Task: estimate the DFT-PBEsol result for Sc8As4S3 [C2/m].
Answer: magnetization M 0.00 μB per atom

Q: What does the study of a defect in HSE06 (with r2SCAN+rVV10's lattice and size correction) give for hydrogen in an interstitial position (H_{i}) in MgHg4S5 [#119]?
A: The HSE06 defect formation energy of interstitial hydrogen in the +1 charge state (Fermi level at the VBM, H2 gas reservoir) is 0.04 eV.

Task: estimate the r2SCAN, against HSE06's band edges result for Sr on Sm's site in SmBi2O4Br [P4/mmm] (remark: 4f levels left out).
Answer: acceptor ionization energy ΔE_A from the valence band edge 0.32 eV and energy separation between the deepest defect level and the nearest band edge 0.32 eV

Q: What does r2SCAN+rVV10 give for Na3TlAg2O6 [C2/m]?
A: The V/N is 12.8 Å^3/atom.

Task: estimate the r2SCAN+rVV10 result for the (100) facet of Sb2Te2S [#62].
Answer: E_vac − E_CBM (semilocal DFT) 4.32 eV and semilocal ionization energy 4.76 eV

Q: What does DFT-r2SCAN give for the (041) surface of YNiAl2 [Cmcm] (no spin)?
A: The WF is 3.73 eV.

Task: estimate the r2SCAN+rVV10 result for the (100) facet of cubic perovskite BaMoO3 [#221].
Answer: E_surf 1.50 J/m^2

Q: What does DFT-r2SCAN give for Rb2HgO2 [I4/mmm]?
A: The calculated density is 5.50 g/cm³, the ΔE vs. competing phases is -248 meV per atom and the cohesive energy (E_coh) is 2.68 eV atom⁻¹.

Q: What does r2SCAN+rVV10 give for the (110) surface of BeGeAs2 [I-42d]?
A: The E_surf is 1.07 J/m^2.

Task: estimate the the study of a defect (r2SCAN, against HSE06's band edges, with one trapped carrier's self-interaction removed) result for a cadmium-for-aluminum substitution (CdAl) in CaAl2O4 [#14].
Answer: defect formation energy for a midgap Fermi level, minimized over the allowed atomic chemical potentials 1.56 eV

Task: estimate the DFT-r2SCAN result for the (411) surface of FeNi4Pt4 [I4/mmm].
Answer: WF 4.94 eV

Task: estimate the DFT-r2SCAN result for Nb3SnH [#40].
Answer: bulk modulus K 173 GPa

Task: estimate the r2SCAN+U result for Co2AlO4 [#74].
Answer: calculated density 5.23 g/cm³ and ΔE vs. competing phases -1 meV per atom

Q: What does DFT-r2SCAN give for scheelite-type SrMoO4?
A: The hole polaron level above the VBM is 1.79 eV and the hole self-trapping energy is 0.53 eV.

Task: estimate the DFT-r2SCAN result for the (310) facet of A15 Nb3Os [#223].
Answer: WF 4.06 eV

Task: estimate the DFT-r2SCAN result for Ca3Mg2Ni13 [#166].
Answer: minimum swap energy ΔE_swap over pairs of unlike atoms -0.23 eV